{"compound": "Ta2Nb2W4BC3", "space_group": "Cm", "method": "DFT (PBEsol)", "bulk modulus B0 [GPa]": 282}
{"compound": "LiSeS7", "space_group": "Cm", "method": "rVV10", "density [g/cm³]": 2.615, "avg. NN distance rNN [Å]": 2.026, "length of lattice vector a [Å]": 10.46, "lattice constant b [Å]": 7.784, "unit cell dimension c [Å]": 5.289, "interaxial angle β in the conventional cell [°]": 113.7}